Calculated properties

SCAN+rVV10 predicts that ordered RbO₂I₀.₅Cl₀.₅ [C2/m] (remark: doubtful: it includes the strain energy of another functional's geometry) has a ΔE_mix vs. Cmcm RbO₂Cl and Cmcm RbO₂I of 19.45 meV atom⁻¹.